First-principles data

Q: What does r2SCAN meta-GGA give for Ca5AgZn2 (I4/mcm)?
A: The states at the Fermi level per eV per atom of its element (Ca 3d) is 0.70, the states at the Fermi level per eV per atom of its element (Ag 4d) is 0.027 and the states at the Fermi level per eV per atom of its element (Zn 3d) is 0.007.